{"compound": "C", "space_group": "Fd-3m", "system": "Zr on C's site, neutral", "method": "DFT (PBEsol)", "remark": "from a small supercell, whose images affect the defect strongly", "d(Zr–C) for the 3 closest C atoms [Å]": 1.88, "k_stretch(Zr–C) for the 3 nearest C atoms [eV/Å²]": 34.6, "Zr–C distance (4th nearest C atom) [Å]": 2.12, "Zr–C stretching force constant for the 4th nearest C atom [eV/Å²]": 16.3}